DFT results

[DFT (PBEsol)] cubic Mg2Ge(311), slab thickness = 13.4 Å: surface formation energy = 1.2 J m⁻²
[vdW-DF-C09] VO2, (100) slab, thickness ≈ 11 Å, Se substituted for the outermost O: electron work function = 5.2 eV
[rev-vdW-DF2] HAlO2 [Cmc21], neutral H vacancy, 32-atom cell, from the pure elements: formation energy = 3.0 eV
[DFT-LDA] trigonal Cd3S2Se(11-20) [P3m1], slab thickness = 8.5 Å: calculated energy gap = 1.4 eV
[DFT (PBE)] MnAu2Al [Fm-3m], neutral Au-on-Al antisite, 32-atom cell, from the pure elements: formation energy = 0.7 eV
[DFT-LDA] tetragonal HfSiO4 [I4_1/amd]: harmonic mean of the directional hole effective masses = 2.306 m0, largest normal-mode wavenumber at the simulation cell's Brillouin-zone center = 1033 cm^-1
[rVV10] MgGe5O6 [Pmm2]: harmonic mean of the directional hole effective masses = 1.228 m0, largest normal-mode wavenumber at the simulation cell's Brillouin-zone center = 564.1 cm^-1
[DFT (PBEsol)] monoclinic PtPdSe4(010) [P2_1/c], slab thickness = 5.9 Å: surface formation energy = 0.4 J m⁻²
[DFT (PBE)] gamma-FeSi2(111), slab thickness = 12.4 Å (remark: doubtful): net magnetic moment μ = 0.0 μB per atom
[DFT (PBE)] MnP-type NiSi(100), slab thickness = 7.6 Å (remark: doubtful: the average over energy may be far from the value at the Fermi level itself, and can even change the other way): density of electronic states g(E) within roughly 0.2 eV on either side of the Fermi level = 0.557 states/eV per atom
[r2SCAN+rVV10] hexagonal BN [P-6m2], two-dimensional crystal, thickness of 5 layers: cleaving energy = 0.4 J m⁻²
[PET-OMat-S+D3(BJ) (machine-learned potential)] tetragonal Hf3ZrSi4S4 [I4mm]: modulus of rigidity (Hill average) = 102.8 GPa, VRH Young's modulus = 247.7 GPa, largest normal-mode wavenumber at the simulation cell's Brillouin-zone center = 413.1 cm^-1, mixing enthalpy with respect to P4/nmm ZrSiS and P4/nmm HfSiS = 0.324 meV per atom, ν (Hill average) = 0.205, longitudinal wave velocity of the polycrystalline aggregate = 6.125 km s⁻¹